First-principles data

* monoclinic HfO₂, Ba-vacancy pair (BaHf–VO), charge -3, spin 1/2, on the O site with 3 Hf at a mean 2.08 Å, about C1 symmetry, nucleus: Hf with 7 O at 2.11 to 2.24 Å, 3.23 Å from the atom with the most spin: r2SCAN on HSE06 geometries (remark: hardly checked against measurements for such a metal; the orbital term is left out, and may be large; the isotropic part lacks core polarization) isotropic ¹⁷⁷Hf hyperfine coupling a -12.3 MHz, axial ¹⁷⁷Hf hyperfine coupling b (A∥ = a + 2b) 3.87 MHz
* ordered Hf₀.₅Zr₀.₅O₂ (space group Pc), C-Sc pair (CO–ScHf), polar orthorhombic phase, Hf and Zr in alternate (001) planes, charge 0, spin 1/2, on the O site with 2 Hf and 1 Zr at a mean 2.11 Å, about C1 symmetry, nucleus: Hf with 6 O at 2.09 to 2.39 Å and 1 C at 2.23 Å, 2.23 Å from the atom with the most spin: r2SCAN on HSE06 geometries (remark: this charge is never the stable one; the isotropic part lacks core polarization) isotropic ¹⁷⁷Hf hyperfine coupling a 202 MHz, axial ¹⁷⁷Hf hyperfine coupling b (A∥ = a + 2b) 16.0 MHz